Ca2GaIrO6 (C2/m) by r2SCAN → electronic density of states near the Fermi level (within about 0.2 eV) 0.377 states/eV per atom, spin polarization ratio near the Fermi energy -98.38 %, highest spin magnetic moment among all atomic sites 1.114 μB
zinc tin nitride (P21/c) by SevenNet-0+D3(BJ) (machine-learned potential) (remark: without LO-TO splitting) → maximum zone-center phonon frequency (no LO-TO splitting) 637 cm-1
NiN4H6O4 (C2/m), at 4 GPa by revPBE0 → strong optical absorption onset E_onset at 10 μm⁻¹ 4.893 eV, reflectance at 589 nm 9.078 %, n at 589 nm 1.863, optical extinction coefficient at a wavelength of 589 nm 0.000, n at 193 nm 2.000, optical extinction coefficient at a wavelength of 193 nm 0.996
stibnite antimony trisulfide (Pnma) by rev-vdW-DF2 → me* 0.44 m_e
Sr2LaRuO6 (P-1) by vdW-DF-cx (remark: doubtful: it includes the strain energy of another functional's geometry) → formation energy from the elements -2.71 eV atom⁻¹
MnPtSe4 (C2/m) by MS2 → highest spin magnetic moment among all atomic sites 3.109 μB
CrNiW (Imma) by r2SCAN → mass density 13.17 g/cm3, mean nearest-neighbour distance 2.460 Å, a-axis lattice constant 4.567 Å, length of lattice vector b 4.764 Å, unit-cell parameter c 6.827 Å, mean Ni-site bond distance (CN = 6) 2.377 Å
F2Fe2O4Sr3 (I4/mmm) by HSE06 → formation energy from the elements -2.57 eV atom⁻¹
NbMoCu3Al3 (Pmm2), +2.4% uniaxial strain along [001] by r2SCAN → electronic density of states near the Fermi level (within about 0.2 eV) 0.545 states/eV per atom, strain energy per atom 2.491 meV/atom, uniaxial stress σ (positive in tension) 2.339 GPa
F3NaTa (Imma) by PBEsol (remark: doubtful: the cells may be in different spin or electronic states, so their differences needn't come from the stated change) → mass density 7.080 g/cm3, mean nearest-neighbour distance 2.093 Å, a-axis lattice constant 4.811 Å, length of lattice vector b 9.882 Å, unit-cell parameter c 5.149 Å, mean Ta-site bond distance (CN = 6) 2.222 Å
HgZn6Se7 (R3m) by Hartree-Fock → calculated min. direct gap 7.588 eV
MgZr3Ir2NiGa2 (Amm2) by TPSS (remark: doubtful: it includes the strain energy of another functional's geometry) → formation energy from the elements -0.70 eV atom⁻¹
MoNbSe4 (P-3m1), +0.75% uniaxial strain along [11-20] by TM → electronic density of states near the Fermi level (within about 0.4 eV) 0.395 states/eV per atom
MnPd (P4/mmm), at 12 GPa by WC (remark: not the ground state; doubtful: the average over energy may be far from the value at the Fermi level itself, and can even change the other way) → electronic density of states near the Fermi level (within about 0.2 eV) 0.491 states/eV per atom
barium nickelate (P63mc) by PBEsol → formation energy from the elements -1.78 eV atom⁻¹
Au3RbS2 (C2/m) by r2SCAN (remark: doubtful) → directionally averaged hole effective mass (harmonic mean) 1.492 m_e
Al2CoPt (P21) by HSE06 → magnetic moment 0.29 μB/atom
Co2O4PdSi (Fmm2), +3% biaxial strain in the (001) plane, other dimensions held by HSE06 → calculated E_gap 0.83 eV
LiBaBiICl5 (P1) by SCAN (remark: doubtful: it includes the strain energy of another functional's geometry) → formation energy from the elements -1.81 eV atom⁻¹
Al6Ba4O12S (I-43m) by MACE-MPA-0 (machine-learned potential) → formation energy from the elements -3.09 eV atom⁻¹
VTe3 (Cmcm), at 1 GPa by rev-vdW-DF2 → volume 24.0 Å³/atom
D019 Fe3Ga, +3% biaxial strain in the (0001) plane by PBEsol → average in-plane stress (tensile positive) 9.372 GPa
As4Ir4S3Te (R3) by MACE-MPA-0+D3(BJ) (machine-learned potential) → softest optical mode frequency at q = 0 (negative if unstable) 105.9 cm-1
NSiY3 (Cmcm), +1% biaxial strain in the (001) plane by r2SCAN → electronic density of states near the Fermi level (within about 0.2 eV) 0.808 states/eV per atom, strain energy per atom 2.144 meV/atom, average in-plane stress (tensile positive) 1.647 GPa